Compound, Symmetry, System, Theory, Remark, Result
ZnTe, #181, +2.4% biaxial strain in the (11-20) plane, bond-order (force field), doubtful: it relaxed to a cell whose proportions differ from the given one's by over 8%, "energy relative to the unstrained cell 8.850 meV/atom; mean in-plane stress, positive in tension 2.354 GPa"
AuNCO, #11, -, DSH, -, calculated smallest direct gap 4.468 eV